formula; symmetry; functional; result
orthorhombic tungsten monophosphide; -; r²SCAN; "second-order elastic constant C11 348 GPa; second-order elastic constant C12 120 GPa; second-order elastic constant C13 206 GPa; second-order elastic constant C22 331 GPa; second-order elastic constant C23 158 GPa; second-order elastic constant C33 480 GPa"
Cu2HgSiSe4; I-42m; r²SCAN; "second-order elastic constant C11 90.1 GPa; second-order elastic constant C12 56.6 GPa; second-order elastic constant C13 56.0 GPa; second-order elastic constant C33 82.6 GPa; second-order elastic constant C44 35.0 GPa; second-order elastic constant C66 37.5 GPa"
Pt2ScO6; P-31m; r²SCAN; "second-order elastic constant C11 321 GPa; second-order elastic constant C12 177 GPa; second-order elastic constant C13 145 GPa; second-order elastic constant C33 186 GPa; second-order elastic constant C44 95.4 GPa; second-order elastic constant C15 2.1 GPa"
CuGa2GeO6; P1; r²SCAN; "second-order elastic constant C24 49.6 GPa; second-order elastic constant C25 -0.7 GPa; second-order elastic constant C26 7.7 GPa; second-order elastic constant C34 36.1 GPa; second-order elastic constant C35 -15.2 GPa; second-order elastic constant C36 8.6 GPa"
Ba2ScTeO6; Fm-3m; r²SCAN; "second-order elastic constant C11 260 GPa; second-order elastic constant C12 84.0 GPa; second-order elastic constant C44 89.1 GPa"
Re3P4; C2/m; r²SCAN; second-order elastic constant C46 18.8 GPa
Y3Rh2Cu; P4/mmm; r²SCAN; "second-order elastic constant C11 136 GPa; second-order elastic constant C12 91.1 GPa; second-order elastic constant C13 70.3 GPa; second-order elastic constant C33 149 GPa; second-order elastic constant C44 35.7 GPa; second-order elastic constant C66 33.5 GPa"
Nb3S5; P1; r²SCAN; "second-order elastic constant C45 -1.2 GPa; second-order elastic constant C46 -0.4 GPa; second-order elastic constant C56 9.4 GPa"